First-principles data

- ScVFe2 in P4/mmm: vdW-DF3-opt2 (remark: without LO-TO splitting) ω_max(Γ) 355 cm-1
- MgBi2F12 in P-1, atomically thin sheet, 2 layers: r2SCAN+D3(BJ) calculated bandgap energy 3.3 eV
- Y5Si3 in P63/mcm, La substituting for Y (8-fold site), 1 in 20: DFT-PBEsol electronic DOS in a window of about ±0.4 eV centered on the Fermi energy 0.692 states/eV per atom
- MgV2Cl6 in C2/m: HSE12 (remark: not the ground state) largest on-site spin moment 2.651 μB
- L11 PtCu, Mg substituting for Cu (Mg_Cu), 1 in 16: SOGGA electronic DOS in a window of about ±0.4 eV centered on the Fermi energy 0.495 states/eV per atom
- CuPt-ordered InP0.5As0.5 in R3m, (11-20) surface plane, 6.3 Å film: WC valence band maximum below the vacuum level 5.0 eV
- SrBeSbH in P3m1, (11-20) surface plane, 16.8 Å film: DFT (LDA) (remark: doubtful: it includes the strain energy of another functional's geometry) surface energy per unit area 1.0 J/m^2
- Pd4CuIn in C2/m, Pt substituting for Pd (Pt_Pd) (next to 2 Cu, 3 In and 7 Pd), 1 in 24: PET-OMat-S (machine-learned potential) ΔE_sub 0.1 eV
- InSb3STe5 in Cm: rVV10 (remark: without LO-TO splitting) ω_max(Γ) 176 cm-1
- CoCu2Al4 in Cm: PBEsol+DMFT largest long-lived d-shell local moment in the paramagnetic state 0.120 μB, maximum equal-time d-shell moment 1.322 μB, quasi-particle mass in units of the bare band mass 1.139
- Fr2RbLuF6 in Fm-3m, (110) surface plane, 6.8 Å film: PET-MAD-S 1.6 (machine-learned potential) surface energy per unit area 0.3 J/m^2
- Y2RuNi3P4 in P-4m2, neutral P vacancy (V_P) (site 1 of 3), 30-atom cell, from the pure elements: r2SCAN+rVV10 (remark: doubtful: it includes the strain energy of another functional's geometry) energy of formation 0.9 eV
- La8Si5As in I-4, neutral Si vacancy (V_Si) (site 1 of 2), 28-atom cell: r2SCAN+SOC electronic DOS in a window of about ±0.4 eV centered on the Fermi energy 0.783 states/eV per atom
- La2MnNiO6 in P21/c, (010) surface, 10.8 Å film: DFT-HSE06 average nearest-neighbor distance 1.983 Å, z_max − z_min of the slab's atomic positions 10.20 Å, closest atom–atom distance 1.784 Å
- V7Al in Cmmm, neutral vanadium vacancy (Vac_V) (next to 2 Al and 6 V), 32-atom cell: DFT-PBEsol electronic DOS in a window of about ±0.4 eV centered on the Fermi energy 1.259 states/eV per atom
- Hf8C2N3 in C2/m: TM calculated bandgap energy 0.0 eV